DFT results

Q: What does r²SCAN+rVV10 give for CrPSeS3 (No. 12)?
A: The E_exf per unit area is 17.7 meV Å⁻², the exfoliation energy E_exf is 60 meV/atom, the monolayer IP is 6.05 eV and the monolayer electron affinity is 4.68 eV.

Task: estimate the r²SCAN+rVV10 result for Mn2TiTe6 (No. 12).
Answer: E_exf per unit area 20.6 meV Å⁻², exfoliation energy E_exf 86 meV/atom, exfoliation energy relative to a lower-energy bulk stacking 22.5 meV Å⁻², density of states D(EF) of the free-standing layer 0.45 per eV per atom and Φ_monolayer 4.86 eV